According to DFT-r2SCAN, Bᵢ in NbSi₂ (P6₂22) (remark: not checked against measurements) has a defect formation energy relative to the lowest-energy B site at the Nb-rich limit where a native defect becomes spontaneous of 0.45 eV, a defect formation energy relative to the lowest-energy B site at the Si-rich limit where a native defect becomes spontaneous of 0.00 eV and a formation energy relative to the most stable B site, at the midpoint of the chemical potential range of 0.00 eV.

According to DFT-PBEsol, Bᵢ in CoSi (P2₁3) (remark: not checked against measurements; may not be converged with the cell's size) has a defect formation energy relative to the lowest-energy B site at the Co-rich limit where a native defect becomes spontaneous of 2.95 eV, a defect formation energy relative to the lowest-energy B site at the Si-rich limit where a native defect becomes spontaneous of 0.92 eV and a formation energy relative to the most stable B site, at the midpoint of the chemical potential range of 1.93 eV.